Calculated properties

Task: estimate the PBE result for hexagonal CCr (P-6m2, hexagonal) (constrained to the MoC lattice).
Answer: density of states within about 0.2 eV of the Fermi level 0.472 states/eV per atom, mean Fermi velocity 2.748 10⁵ m/s and largest spin moment on one atom 0.000 μB

Task: estimate the PBE+D3 result for trigonal B5GaN4P2 (P3m1, trigonal).
Answer: calculated band gap 0.00 eV